Simulation summary

wurtzite BP (P6₃mc, #186), +1.6% [0001] uniaxial strain; PBEsol; wavenumber of the lowest-lying optical phonon at the Brillouin zone centre (negative if imaginary): 213.8 cm-1; lattice thermal conductivity (κxx + κyy + κzz)/3 at 300 K: 402.3 W/(m·K); in-plane (⊥ c) lattice thermal conductivity at 300 K: 437.4 W/(m·K); lattice thermal conductivity parallel to c (300 K): 332.1 W/(m·K); isotropic average of the lattice thermal conductivity tensor at 300 K in the absence of isotopic disorder: 441.1 W/(m·K) [lab value: unstrained BP (F-43m): thermal conductivity = 490 W/(m K); unstrained BP (zincblende, F-43m): thermal conductivity = 4.6 W/(cm K)]
RbKH2 (R3m); LMBJ; mh* (harmonic average over directions): 2.250 m0
Hg₂PdRb₂Cl₈ (C2/m, #12); PBEsol; formation energy from the elements: -1.10 eV atom⁻¹
SnSrS₂ (R3̄m, #166); PET-OMat-S (machine-learned potential); bulk modulus: 50 GPa
Cu₃O (P3̄1m, #162), at a pressure of 6 GPa; HSE06; wavenumber of the lowest-lying optical phonon at the Brillouin zone centre (negative if imaginary): 106.5 cm-1
Cd₂MgSe₂Te (Imm2, #44), same cell size and shape as MgZn₂Se₂Te; r2SCAN; average nearest-neighbour interatomic distance: 2.501 Å; average Cd-site bond length (4 nearest neighbors): 2.580 Å
WAu₂S₄ (I4̄2m, #121); DD-r²SCANH; computed Eg^dir: 2.080 eV
Cs₂SCl₄IBr (I4mm, #107); MACE-MPA-0 (machine-learned potential); V/N: 37.2 Å³/atom
LuK₃Br₆ (R3, #146); HSE06; computed bandgap: 5.78 eV
IrSF (P3m1, #156), at a pressure of 2 GPa; HSE06+D3 (remark: without LO-TO splitting); highest Γ-point phonon frequency: 477 cm-1
GaBNP (P3m1, #156); r2SCAN; wavenumber of the lowest-lying optical phonon at the Brillouin zone centre (negative if imaginary): -191.6 cm-1
ordered Sc₀.₅Al₀.₅N (P3m1, #156), -0.75% [112̄0] uniaxial strain; PBEsol; computed Eg^dir: 3.178 eV